Computed values

La on Hf's site next to a vacancy of O in monoclinic HfO2 (P21/c) (charge -2, spin 1/2, on the O site with 3 Hf at a mean 2.08 Å, about C1 symmetry, nucleus: Hf with 6 O at 2.03 to 2.31 Å, 3.24 Å from the atom with the most spin) was studied in DD-PBE0 on HSE06 geometries (remark: hardly checked against measurements for such a metal; the orbital term is left out, and may be large; the isotropic part lacks core polarization), where its A_iso(¹⁷⁷Hf) equals -25.1 MHz and its ¹⁷⁷Hf anisotropic hyperfine parameter b (A∥ = a + 2b) equals -2.63 MHz.
A vacancy of O next to a vacancy of O in HfSiO4 (I41/amd) (charge +1, spin 1/2, about C2v symmetry, nucleus: Hf with 7 O at 2.03 to 2.25 Å, 3.67 Å from the atom with the most spin, mean of 2 alike) was studied in PBEsol on HSE06 geometries (remark: hardly checked against measurements for such a metal; the orbital term is left out, and may be large; the isotropic part lacks core polarization), where its A_iso(¹⁷⁷Hf) equals 41.2 MHz and its ¹⁷⁷Hf anisotropic hyperfine parameter b (A∥ = a + 2b) equals 5.22 MHz.
Within r2SCAN on HSE06 geometries, a F-on-O substitution complexed with the O vacancy in ordered Hf0.5Zr0.5O2 (Pc, No. 7) (polar orthorhombic phase, Hf and Zr in alternate (001) planes, charge 0, spin 1/2, on the O site with 2 Hf and 1 Zr at a mean 2.11 Å and the O site with 2 Hf and 2 Zr at a mean 2.19 Å, about C1 symmetry, nucleus: Hf with 5 O at 2.09 to 2.22 Å and 1 F at 2.19 Å, 3.21 Å from the atom with the most spin) (remark: hardly checked against measurements for such a metal; the orbital term is left out, and may be large; the isotropic part lacks core polarization) is found to have an A_iso(¹⁷⁷Hf) of -22.3 MHz and a ¹⁷⁷Hf anisotropic hyperfine parameter b (A∥ = a + 2b) of 4.76 MHz.